[HSE06 ΔSCF on r²SCAN+rVV10 geometries] adsorbate-free β-Ga2O3(010), Ga atom (in C4H10Ga; bonded to 2 C, and to 2 O of the surface) of reacted GaEt3 (split into C4H10Ga (on O) and C2H5 (on Ga)), coverage 0.73 per nm² (remark: not checked against measurements; the surface is metastable, as it has a lower form; other products may be lower): ΔE_B(Ga 2p3/2) referenced to Ga bonded to 3 C in gas-phase Ga(C2H5)3 = 0.14 eV
[PBEsol ΔSCF on r²SCAN+rVV10 geometries] pristine GaAs(110), surface Ga atom (bonded to 3 As, and to N of the adsorbate; 0.4 Å below the adsorbate-free surface's top heavy atom) beside intact adsorbed NH3, coverage 0.74 per nm² (remark: its lab check passed, but had no case like this): Ga 2p3/2 relative binding energy (substrate line set to zero) = 0.08 eV
[r²SCAN ΔSCF on r²SCAN+rVV10 geometries] pristine GaN(10-10), surface Ga atom (bonded to 3 N, and to Co of the adsorbate; 0.1 Å above the adsorbate-free surface's top heavy atom) beside intact adsorbed CoCp(CO)2, coverage 1.01 per nm² (remark: its lab check passed, but had no case like this): Ga 2p3/2 relative binding energy (substrate line set to zero) = 0.46 eV, Ga 2p3/2 XPS shift due to initial-state effects, measured from the substrate's own peak = 0.64 eV, final-state contribution to the Ga 2p3/2 core-level shift relative to the substrate peak = -0.18 eV
[PBEsol ΔSCF on r²SCAN+rVV10 geometries] a-InGaZnO4 (6.9 OH/nm²), surface Ga atom (bonded to 3 O, and to O of the adsorbate; 1.5 Å below the adsorbate-free surface's top heavy atom) beside the adsorbed product of the step O-SnBr3* + H2O → O-SnBr2(OH)* + HBr (earlier: SnBr4 binds at O-H and loses Br as HBr), coverage 0.86 per nm² (remark: its lab check passed, but had no case like this; one small patch, and a learned potential made the glass; the surface is metastable, as it has a lower form; the product may have lower forms): Ga 2p3/2 relative binding energy (substrate line set to zero) = 0.76 eV